{"compound": "Cr2MnGeSe6", "space_group": "R3, No. 146", "system": "neutral xenon in an interstitial position (Xe_{i}), supercell of 30 atoms", "method": "optB88-vdW", "density of states within about 0.4 eV of the Fermi level [states/eV per atom]": 0.475, "spin polarisation near the Fermi level [%]": 19.15, "net spin moment of the cell [μB]": 28.25, "largest spin moment on one atom [μB]": 3.888}
{"compound": "Zn4Ba3Ge2(010)", "space_group": "C2/m, No. 12", "system": "film thickness 8.8 Å", "method": "r2SCAN", "work function [eV]": 2.60}
{"compound": "CoTi3Zr3SeS", "space_group": "P-6, No. 174", "method": "WC", "density of states within about 0.4 eV of the Fermi level [states/eV per atom]": 0.848}
{"compound": "Ti2NbSiC4", "space_group": "P3m1, No. 156", "system": "germanium replacing carbon (Ge_{C}) (next to 3 Si and 1 Ti), 1 in every 16 substituted", "method": "PBEsol", "substitution energy [eV]": 1.45}
{"compound": "ordered Zr0.4Ti0.6C", "space_group": "R-3m, No. 166", "system": "neutral titanium-on-zirconium antisite defect (Ti_{Zr}), 40-atom supercell, referenced to the pure elements", "method": "SOGGA", "remark": "doubtful: it includes the strain energy of another functional's geometry", "defect formation energy [eV]": 0.31}
{"compound": "Bi6O3GeS5", "space_group": "Cm", "system": "far pair", "method": "HSE06", "remark": "doubtful: the moment doesn't fit the electron count, so bands are partly filled on this k-mesh", "calculated gap between filled and empty levels [eV]": 0.000, "net spin moment of the cell [μB]": 1, "largest spin moment on one atom [μB]": 0.441}
{"compound": "WNb2ZrN4(11-20)", "space_group": "P3m1, No. 156", "system": "film thickness 7.4 Å", "method": "optPBE-vdW", "density of states within about 0.2 eV of the Fermi level [states/eV per atom]": 0.484}
{"compound": "Al3ZnSc3Ge2", "space_group": "P31m, No. 157", "method": "HSE12s", "density of states within about 0.4 eV of the Fermi level [states/eV per atom]": 0.363}